Calculated properties

CdPTe₃ [#12] by PBE+D3(BJ) => smallest first-neighbour distance of cadmium 2.993 Å, longest Cd–X distance (X = first-shell neighbor) 3.010 Å
Cd6S3Se2Te [Cm] by LDA => smallest first-neighbour distance of cadmium 2.489 Å, longest Cd–X distance (X = first-shell neighbor) 2.752 Å
Mg2CdSn5O8 [Pm] by r²SCAN+D3(BJ) => smallest first-neighbour distance of cadmium 2.255 Å, longest Cd–X distance (X = first-shell neighbor) 2.292 Å
ordered Mg₀.₇₅Cd₀.₂₅O [#8] by PBEsol => smallest first-neighbour distance of cadmium 2.146 Å, longest Cd–X distance (X = first-shell neighbor) 2.274 Å
Cd₂Sn₂S₃Se [#8] by PBEsol => smallest first-neighbour distance of cadmium 2.619 Å, longest Cd–X distance (X = first-shell neighbor) 2.838 Å
CdMnSeTe [#8] by PBEsol => smallest first-neighbour distance of cadmium 2.642 Å, longest Cd–X distance (X = first-shell neighbor) 2.806 Å